Q: What does evGW@r²SCAN give for ordered YAl0.5In0.5Br4 [P-1]?
A: The calculated minimum direct band gap is 3.968 eV.

Task: estimate the hybrid DFT (HSE06) result for L21 VNi2Ga.
Answer: near-Fermi-level density of states (DOS, window half-width ≈ 0.2 eV) 0.450 states/eV per atom and Fermi-surface average of v_F 4.444 10⁵ m/s

Q: What does DFT (PBEsol) give for PdFeOTe [P4/nmm] (P = 3 GPa)?
A: The volume is 15.1 Å³ per atom.

Task: estimate the DFT (PBEsol) result for ordered Mg0.2Hg0.4Zn0.4Se [I-4m2].
Answer: orientationally averaged effective hole mass (harmonic average) 0.116 mₑ, G_H 18.35 GPa, E_Hill 49.58 GPa, elastic modulus C11 86.09 GPa and elastic modulus C12 31.74 GPa

Task: estimate the PET-OMat-S (machine-learned potential) result for YGaN2 [R3m] (remark: without LO-TO splitting).
Answer: top zone-centre optical mode 651 cm^-1

Q: What does hybrid DFT (HSE06) give for Cu2CdSnSTe3 [Cm] (P = 1.5 GPa)?
A: The calculated minimum direct band gap is 0.845 eV.

Q: What does hybrid DFT (HSE06) give for Sr2Cu2MgO2Se2 [I4/mmm]?
A: The Θ_D (elastic) is 377.0 K.

Task: estimate the DFT (PBEsol) result for BaSrAg2P2 [P-3m1] (remark: without LO-TO splitting).
Answer: top zone-centre optical mode 240 cm^-1

Task: estimate the hybrid DFT (HSE06) result for KNa2VO4 [I-42m] (at 2.5 GPa).
Answer: lowest Γ-point phonon frequency excluding acoustic modes (imaginary reported as negative) 135.5 cm^-1

Task: estimate the DFT (PBEsol) result for CuHg2BS4 [I-4].
Answer: bulk modulus B_0 84 GPa

Q: What does DFT-LDA give for Ti3S3Se2Te [P3m1] (remark: doubtful: it includes the strain energy of another functional's geometry)?
A: The E_f is -1.20 eV per atom.

Task: estimate the r²SCAN+D3(BJ) result for C2BiO3 [C2/m] ((100) in-plane biaxial strain of -0.8%).
Answer: energy difference ΔE with respect to the unstrained lattice 0.797 meV/atom and average in-plane stress (tensile positive) -1.179 GPa

Q: What does DFT (PBEsol) give for Cu10InSn [C2/m] (remark: without LO-TO splitting)?
A: The top zone-centre optical mode is 240 cm^-1.

Q: What does PET-OMat-S+D3(BJ) (machine-learned potential) give for Al2S3 [I4_1md]?
A: The volume is 23.2 Å³ per atom.

Q: What does hybrid DFT (HSE06) give for Hf4GaPb [I422]?
A: The bulk modulus B_0 is 121 GPa.

Q: What does r²SCAN+D3(BJ) give for SiSSe [Ima2] (P = 2 GPa)?
A: The volume is 23.6 Å³ per atom.